Computed values

ScNi$_{3}$ (P6$_{3}$/mmc) by r²SCAN => net magnetic moment μ 0.14 μB per atom
BaLa$_{8}$CoSi$_{6}$O$_{26}$ (P1) by r2SCAN+U => energy separation between the spin-up and spin-down valence band maxima 0.18 eV, opposite-spin conduction band edge above the CBM 0.84 eV
Zr$_{2}$PtGa$_{8}$ (P4/mmm) by r²SCAN => mean Bader atomic volume of zirconium 15.0 Å³, mean Bader atomic volume of platinum 22.2 Å³, mean Bader atomic volume of gallium 17.2 Å³
NbV$_{5}$Mo$_{4}$ (P4/mmm) by r²SCAN => product of resistivity and electron mean free path along the least favourable axis 10.8 ×10⁻¹⁶ Ω m²
RbLiMnSe$_{2}$ (I-4m2) by r2SCAN+rVV10 => energy separation to the next valence band of the same spin 0.56 eV
CoRuRh$_{6}$ (P4/mmm) by r²SCAN => compression modulus 273 GPa
Mg$_{3}$ZrIn$_{4}$ (I4/mmm) by r²SCAN => average volume per atom 22.0 Å^3/atom
La2NiPt3Sb4 (P-4m2) by r²SCAN => average volume per atom 22.5 Å^3/atom